Simulation summary

Al2Cu2PtRu3 (space group Fmmm) by DFT-PBEsol (remark: doubtful: the cell and its end members may not have kept one structure) → mixing energy relative to Pt2CuAl and Ru2CuAl in the P4/mmm structure 20.55 meV per atom
Ga2In2La3 (space group C2/m), (010) slab, 10.4 Å slab by r2SCAN+SOC → work function Φ 3.03 eV
Rh2Cr (space group P63/mmc), (10-10) slab, 4.6 Å slab by DFT-r2SCAN (remark: doubtful) → surface energy 2.25 J/m²
BaLi2As2 (space group I4/mmm), (100) slab, 13.5 Å slab by TM → calculated Eg 0.44 eV
SiGe (space group Fmmm), (010) surface, 14.3 Å film, hydrogen-capped by DFT-PBEsol → CBM depth below vacuum 3.95 eV
Bi2ScSbTe6 (space group Pm) by r2SCAN+rVV10 (remark: doubtful) → electron band mass 0.35 m0
FeZr3N (space group Cmcm), (110) slab, 6.2 Å slab by DFT-r2SCAN → work function Φ 2.91 eV
ReO2F3 (space group P21/c), chlorine at the oxygen position (site 2 of 2), 1 of 16 replaced by rVV10 → cell spin magnetic moment 1 μ_B
V2CGe MAX phase by r2SCAN+D3(BJ)-ATM → D(E) averaged from about 0.2 eV below to about 0.2 eV above EF 0.598 states/eV per atom
Al2Tl4Mg2Ca (space group C2/m) by MACE-MPA-0 (machine-learned potential) (remark: doubtful: the cell and its end members may not have kept one structure) → mixing energy relative to Ca3Tl4Al2 and Mg3Tl4Al2 in the C2/m structure 8.902 meV per atom
rocksalt SnTe, rhodium at the tin position, 1 of 16 replaced by PBEsol+SOC → largest local spin magnetic moment μ_spin 0.364 μ_B, maximum magnitude of the site-projected orbital moment 0.045 μ_B
Pt4Co (space group R-3m), (10-11) slab, 7.1 Å slab by DFT-r2SCAN → magnetic moment 0.66 μ_B/atom
Y2RhPd (space group P4/mmm), neutral Pd vacancy, 32-atom cell by DFT-r2SCAN → D(E) averaged from about 0.4 eV below to about 0.4 eV above EF 0.551 states/eV per atom
Sc2NS (space group P63/mmc), (11-20) slab, 6.6 Å slab by DFT-HSE06 → work function Φ 2.69 eV
Cd3Mg2S3Se2 (space group Imm2), (100) slab, 8.3 Å slab by HISS → ionization potential 6.79 eV
Pd2PtGe4 (space group P-1) by DFT-r2SCAN → volume 17.1 A^3/atom
Nb2Ta2Hf (space group R-3m) by WC → D(E) averaged from about 0.2 eV below to about 0.2 eV above EF 1.391 states/eV per atom
NiSe (space group P63/m), (0001) slab, 3.7 Å slab by DFT-r2SCAN → calculated Eg 0.21 eV
ZrNi2Ge2 (space group P4/nmm) by DFT-PBEsol → min. optical phonon freq. at Γ (imag. as negative) 79.70 cm-1
Mg2C3 (space group Pnnm), Zn substituting for C (2-fold site), 1 in 24 by DFT (LDA) (remark: doubtful: it includes the strain energy of another functional's geometry) → ΔE_sub 4.68 eV
Al6Cu2CoRu (space group P3m1), neutral missing aluminum atom (site 4 of 6), 40-atom cell, chemical potentials of the pure elements by DFT-r2SCAN → formation energy 3.12 eV
V2TiN (space group P4/nmm), zirconium at the titanium position, 1 of 8 replaced by DFT-PBEsol → D(E) averaged from about 0.4 eV below to about 0.4 eV above EF 0.799 states/eV per atom
Pt2RuTa (space group P4/mmm), molybdenum at the tantalum position, 1 of 8 replaced by DFT-r2SCAN → ΔE_sub 2.03 eV
Ba3ScTa2O9 (space group P-3m1), H substituting for O (next to 2 Ta), 1 in 18 by DFT-r2SCAN → lattice parameter a 5.821 angstrom, cell parameter along the c axis 7.122 angstrom, average distance from the impurity site to the 2 nearest atoms 2.119 angstrom, per-atom volume change ΔV/V0 0.321 %